Task: estimate the LAK on r²SCAN geometries result for a Ga atom (bonded to 4 O at 1.82 to 1.88 Å) in amorphous InGaZnO$_{4}$ with a low mass density of 5.53 g cm⁻³ (pristine, quenched model 3) (remark: such values missed their lab check; a learned potential made the glass).
Answer: ⁷¹Ga quadrupole coupling C_Q (eQV_zz/h) -11.2 MHz

Q: What does LAK on r²SCAN geometries give for a Ga atom (bonded to 4 O at 1.86 to 1.91 Å) in amorphous Ga2O3 (defect-free, quenched sample 4) (remark: such values missed their lab check; a learned potential made the glass; the sign means little, as η is near 1)?
A: The ⁷¹Ga quadrupole coupling C_Q (eQV_zz/h) is 18.4 MHz.

Task: estimate the LAK on r²SCAN geometries result for a Ga atom (bonded to 5 O at 1.87 to 1.96 Å) in amorphous In-Ga oxide (In:Ga = 1:2) (defect-free, quenched sample 2) (remark: such values missed their lab check; a learned potential made the glass).
Answer: ⁷¹Ga quadrupole coupling C_Q (eQV_zz/h) -10.9 MHz